{"formula": "Ba2ErCu3O6", "sg": "P4/mmm", "xc": "r2SCAN", "mean electron mass [electron masses]": 1.00}
{"formula": "Cu(IO3)2·2H2O", "sg": "P21/c", "xc": "r2SCAN+rVV10", "mean electron mass [electron masses]": 24.00}
{"formula": "Cs2PbI3Cl", "sg": "Immm", "xc": "r2SCAN+rVV10", "mean electron mass [electron masses]": 0.21}
{"formula": "Li2CuNiF6", "sg": "P21/c", "xc": "r2SCAN+U", "mean electron mass [electron masses]": 13.00}
{"formula": "plumbic oxide", "sg": "I4/m", "xc": "r2SCAN", "mean electron mass [electron masses]": 0.30}
{"formula": "KTlBeCl4", "sg": "P21/m", "xc": "r2SCAN+rVV10", "mean electron mass [electron masses]": 2.10}
{"formula": "AgSbH2Cl8", "sg": "C2/m", "xc": "r2SCAN+rVV10", "mean electron mass [electron masses]": 3.30}
{"formula": "Ti2Ru3Sb2", "sg": "R3m", "xc": "r2SCAN", "mean electron mass [electron masses]": 0.79}
{"formula": "K2AuSbCl6", "sg": "P1", "xc": "r2SCAN+rVV10", "mean electron mass [electron masses]": 1.30}
{"formula": "linarite (PbCu(SO4)(OH)2)", "xc": "r2SCAN+rVV10", "mean electron mass [electron masses]": 3.00}
{"formula": "MgCdSeS", "sg": "P3m1", "xc": "r2SCAN+rVV10", "mean electron mass [electron masses]": 0.19}
{"formula": "SrB2S4", "sg": "Cccm", "xc": "r2SCAN", "mean electron mass [electron masses]": 0.62}
{"formula": "rubidium triborate", "sg": "P212121", "xc": "r2SCAN", "mean electron mass [electron masses]": 0.58}
{"formula": "Y2MgMnO6", "sg": "C2/m", "xc": "r2SCAN+U", "mean electron mass [electron masses]": 5.90}
{"formula": "SrAuF6", "sg": "C2/m", "xc": "r2SCAN", "mean electron mass [electron masses]": 2.10}
{"formula": "Cs3BiSe3", "sg": "P213", "xc": "r2SCAN+rVV10", "mean electron mass [electron masses]": 3.00}
{"formula": "C9H14ClN3O3", "sg": "P21", "xc": "r2SCAN+rVV10", "mean electron mass [electron masses]": 7.90}
{"formula": "Sr3ScSb3", "sg": "P21/c", "xc": "r2SCAN+rVV10", "mean electron mass [electron masses]": 4.80}
{"formula": "Rb2PbHg2Te4", "sg": "C2/m", "xc": "r2SCAN+rVV10", "mean electron mass [electron masses]": 0.37}
{"formula": "Rb3Ba2NpO6", "sg": "C2/m", "xc": "r2SCAN", "mean electron mass [electron masses]": 10.00}
{"formula": "TmAgHfS4", "sg": "Imma", "xc": "r2SCAN", "mean electron mass [electron masses]": 0.42}
{"formula": "PtSnS", "sg": "Pca21", "xc": "r2SCAN", "mean electron mass [electron masses]": 0.24}
{"formula": "Cs2WOF5", "sg": "I4mm", "xc": "r2SCAN+U", "mean electron mass [electron masses]": 9.30}
{"formula": "SrCdSbBr", "sg": "R-3m", "xc": "r2SCAN+rVV10", "mean electron mass [electron masses]": 0.13}
{"formula": "Sr2O(SO4)", "sg": "C2/m", "xc": "r2SCAN", "mean electron mass [electron masses]": 0.54}
{"formula": "Ta3TeBr4Cl3", "sg": "P3m1", "xc": "r2SCAN+rVV10", "mean electron mass [electron masses]": 2.50}
{"formula": "CsSrRhF6", "sg": "Imma", "xc": "r2SCAN", "mean electron mass [electron masses]": 2.10}
{"formula": "KTi2Cl7", "sg": "P21/m", "xc": "r2SCAN+U+rVV10", "mean electron mass [electron masses]": 13.00}
{"formula": "RbHgBrF2", "sg": "P21/m", "xc": "r2SCAN+rVV10", "mean electron mass [electron masses]": 0.58}
{"formula": "In2S3", "sg": "Cmc21", "xc": "r2SCAN+rVV10", "mean electron mass [electron masses]": 0.19}
{"formula": "full-Heusler Sr2AuBi", "xc": "r2SCAN+rVV10", "mean electron mass [electron masses]": 0.15}
{"formula": "magnesium hexafluorogermanate", "sg": "P312", "xc": "r2SCAN", "mean electron mass [electron masses]": 0.63}